hexagonal ordered Ta$_{0.5}$Nb$_{0.5}$P in P$\bar{6}$m2, #187, (11$\bar{2}$0) surface, film 5.0 angstroms in thickness | MACE-MPA-0 (machine-learned potential) | γ$_{surf}$ 2.0 J m-2
trigonal Ag$_5$In$_3$ in P$\bar{3}$m1, #164, (11$\bar{2}$0) surface, film 7.8 angstroms in thickness | DFT (LDA) (remark: doubtful: it includes the strain energy of another functional's geometry) | γ$_{surf}$ 0.9 J m-2
Nb in Im-3m, (311) surface, 4.5 Å film | PW91 (remark: doubtful: it includes the strain energy of another functional's geometry) | γ$_{surf}$ 2.3 J m-2 [experiment: Nb (Im-3m): mean surface energy = 2.21 J/m² (at melting point, in vacuum, zero creep)]
monoclinic TiMo in C2/m, #12, (110) surface, film 6.9 angstroms in thickness | DFT (LDA) | γ$_{surf}$ 2.8 J m-2
CoFe in P-6m2, (11-20) surface, 7.4 Å film | MEAM (force field) | γ$_{surf}$ 2.3 J m-2
WMoSi4 in C2/m, (100) surface, 11.8 Å film | MACE-MPA-0 (machine-learned potential) | γ$_{surf}$ 2.2 J m-2
Hf6C5 in C2/m, (110) surface, 9.3 Å film | PET-OMAD-S (machine-learned potential) | γ$_{surf}$ 2.6 J m-2
hexagonal MgS in P6$_3$mc, #186, (10$\bar{1}$0) surface, film 3.5 angstroms in thickness | DFT-r2SCAN (remark: doubtful: it includes the strain energy of another functional's geometry) | γ$_{surf}$ 0.8 J m-2